r2SCAN run on SiO2 (P3121), α-quartz structure, in shear on (01-11) along [-12-1-3], other stresses relaxed (remark: the indices depend on the axes' setting, which may be turned 180° about c from the usual one) finished: minimum eigenvalue of the acoustic tensor at 42% shear strain = 3.4 GPa
PBEsol on HSE06 geometries run on BN (F-43m), interstitial N, charge +1, spin 1, about D2d symmetry, nucleus: N with 4 B at 1.52 to 1.58 Å, 2.25 Å from the atom with the most spin, mean of 8 alike finished: isotropic ¹⁴N hfcc = 4.02 MHz, nitrogen-14 anisotropic hyperfine parameter (A∥ − a)/2 = 1.45 MHz, N↑ − N↓ in the atom's Voronoi cell = 0.043 electrons